Calculated properties

- RuTe2 in Pa-3, (001) surface, 12.8 Å film: PET-MAD-S 1.6 (machine-learned potential) E_surf 0.92 J m⁻²
- D023 ZrAl3(100) surface, 8.0 Å film: PET-OMAD-S (machine-learned potential) E_surf 1.71 J m⁻²
- InN (indium nitride) in F-43m, (110) facet, 3.6 Å film: MACE-MPA-0 (machine-learned potential) E_surf 0.99 J m⁻²
- Bi2O2Se in I4/mmm, (101) surface, 11.1 Å film: PBE+D4 (remark: doubtful: it includes the strain energy of another functional's geometry) E_surf 0.73 J m⁻²
- TlAlPAs(11-20) surface in P3m1, 4.1 Å film: PBE+D3 (remark: doubtful: it includes the strain energy of another functional's geometry) E_surf 0.50 J m⁻²
- W2CoB2 in Immm, (100) surface, 9.5 Å film: DFT (LDA) (remark: doubtful: it includes the strain energy of another functional's geometry) E_surf 4.37 J m⁻²
- Ta-Ni-Al compound TaNiAl2 in I-4m2, (100) facet, 7.6 Å film: DFT-PBE E_surf 1.85 J m⁻²
- Ti-Ta-Ru compound TiTaRu2 in Fm-3m, (110) facet, 6.6 Å film: SevenNet-l3i5 (machine-learned potential) E_surf 1.74 J m⁻²
- BeMgO2 (beryllium magnesium oxide) in P3m1, (11-20) facet, 6.1 Å film: DFT-PBE E_surf 0.55 J m⁻²
- tetrataenite (NiFe), (110) facet, 3.5 Å film: MACE-MPA-0 (machine-learned potential) E_surf 2.08 J m⁻²
- Sr2HfO4 (strontium hafnium oxide) in Pbam, (010) facet, 15.5 Å film: DFT-PBE E_surf 1.10 J m⁻²
- B1 PbSe(001) surface, 9.3 Å film: DFT-r2SCAN E_surf 0.28 J m⁻²
- C49 TiSi2(001) surface in Cmcm, 3.6 Å film: DFT-PBE E_surf 1.67 J m⁻²
- PdNiSi2 (palladium nickel silicide) in Pmn21, (100) facet, 5.1 Å film: PET-OMat-S (machine-learned potential) E_surf 1.30 J m⁻²
- CrSi (chromium silicide) in P213, (001) facet, 4.5 Å film: DFT-r2SCAN (remark: doubtful: it includes the strain energy of another functional's geometry) E_surf 1.86 J m⁻²
- scheelite-type AgReO4(001) surface, 8.7 Å film: DFT-r2SCAN E_surf 0.28 J m⁻²